a NbFeNi₂(1 0 0) slab [I4/mmm, tetragonal] (thickness t = 9.0 Å) was studied in r²SCAN (remark: doubtful: it includes the strain energy of another functional's geometry), where its γ_surf equals 2.54 J/m².
Within GGA-PBEsol, a Co₂Se₃(0001) slab [R3̄c, rhombohedral] (thickness t = 7.7 Å) is found to have a γ_surf of 0.32 J/m².
a BaCuAs(0 0 1) slab [P2₁3, cubic] (thickness t = 16.5 Å) was studied in AM05 (remark: doubtful: it includes the strain energy of another functional's geometry), where its γ_surf equals 0.74 J/m².
The (010) surface of Cd2ZnTe3 [Cc] (6.7 Å film) was studied in HSE, where its γ_surf equals 0.26 J/m².
an In₄P₃As(112̄0) slab [P3m1, trigonal] (thickness t = 4.2 Å) was studied in r²SCAN+D3(BJ)-ATM, where its γ_surf equals 0.62 J/m².
Within LDA, a ScTlGeCl₆(112̄0) slab [P312, trigonal] (thickness t = 10.0 Å) (remark: doubtful: it includes the strain energy of another functional's geometry) is found to have a γ_surf of 0.33 J/m².
Within LDA, a NbMo₂(1 1 0) slab [I4/mmm, tetragonal] (thickness t = 13.4 Å) (remark: doubtful: it includes the strain energy of another functional's geometry) is found to have a γ_surf of 3.04 J/m².
The (001) surface of CoPt2 [Cmcm] (7.6 Å film) was studied in optPBE-vdW (remark: doubtful: it includes the strain energy of another functional's geometry), where its γ_surf equals 2.14 J/m².
Within r²SCAN, a Mg₄La₂PtPd(0 1 0) slab [Amm2, orthorhombic] (thickness t = 8.5 Å) is found to have a γ_surf of 1.02 J/m².
The (100) surface of MgGa2SiAs4 [I-42m] (8.7 Å film) was studied in MACE-MPA-0 (machine-learned potential), where its γ_surf equals 1.00 J/m².
Within r²SCAN, a HgZn₃S₃Se(112̄0) slab [R3m, rhombohedral] (thickness t = 7.8 Å) is found to have a γ_surf of 0.36 J/m².
Within AM05, a CaZnSn(0 0 1) slab [Pnma, orthorhombic] (thickness t = 4.0 Å) (remark: doubtful: it includes the strain energy of another functional's geometry) is found to have a γ_surf of 0.90 J/m².